DFT (r2SCAN) gives an O atom (bonded to 2 In and 2 Zn; 3.82 Å from the defect) at interstitial H (charge +1; as a hydroxyl; nearest metals Ga at 2.5 Å, In at 2.7 Å, Zn at 3.0 Å, In at 3.2 Å and Ga at 3.6 Å) in amorphous InGaZnO4 (cooled at 270 K/ps) (remark: such values missed their lab check; a learned potential made the glass) a ¹⁷O quadrupolar coupling constant C_Q of -1.27 MHz and an EFG asymmetry parameter η of 0.70.